Simulation summary

| Compound | System | Functional | Remark | Log10 of the rate constant of crossing the barrier in s⁻¹ (from the adsorbed state, 300 °C) | Log10 of the rate constant of crossing the barrier in s⁻¹ (from the adsorbed state, 400 °C) |
|---|---|---|---|---|---|
| α-cristobalite SiO2(101) with 4.9 single silanols per nm² | reaction O-Cr(acac)2* + H2O → O-Cr(OH)(acac)* + Hacac (co-reactant's ligand exchange; following O-H* + Cr(acac)3 → O-Cr(acac)2* + Hacac; the grafted Cr is bonded to one O and one OH of the surface), 1.63 nm² cell | transition-state theory on r2SCAN+rVV10 | this method missed its lab check on barriers; a lower path may exist; the products lie above the transition state; the saddle may be that of another motion | 2.9 | 4.3 |